Simulation summary

formula	symmetry	system	theory	remark	result
Sn(100)/NaCl(001) interface	-	-	r2SCAN+rVV10	-	metal–substrate distance 3.48 angstrom
Mg2Au2Al	P4/mbm	-	DFT-r2SCAN	-	electric field gradient V_zz at Au 7.57 ×10²¹ V/m²; EFG asymmetry parameter η at the Au site 0.03
UNd2Rb2S6	C2/m, #12	-	r2SCAN+rVV10	-	absolute local spin moment on U with SOC included and 4f moments omitted 1.77 μB
NiSe2O6	P2_1/c, #14	-	r2SCAN+U	-	hole polaron effective mass 4.1 m_0
Pu3CsO9	Cmmm, #65	-	DFT-r2SCAN	-	formation enthalpy -2.7 eV/atom
CuGa3As2Se2	P-4m2	interstitial H	DFT-HSE06	further charges may be stable	(-/+) CTL above the VBM 0.88 eV; (-/+) CTL below the CBM 0.09 eV
amorphous Ba0.8Y0.2O1.1 on GaN	-	-	r2SCAN with hybrid band edges	a learned potential made the glass; this method missed its lab check	valence band discontinuity (barrier for holes) -0.125 eV
CdLi2GeS4	Pmn2_1, #31	-	DFT-r2SCAN	-	upper bound on the ideal switching field 39.9 MV/cm